First-principles data

Compound  Case  Method  Remark  Harmonic frequency [cm⁻¹]
α-cristobalite SiO$_{2}$(101) with a single-silanol density of 4.9 nm⁻²  loss peak (mostly the O-H stretch of weakly hydrogen-bonded OH bonded to Si) in the infrared difference spectrum (after less before, reacting groups only, field normal to the surface, 20 cm-1 line width) of the step O-Ru(C5H5)* + H2O + H2O → O-Ru(OH)* + CpH + H2O (earlier: RuCp2 binds at O-H and loses Cp as CpH), 1.6 nm² surface cell  r2SCAN+rVV10  such values missed their lab check in r2SCAN+rVV10; the product may have lower forms  3683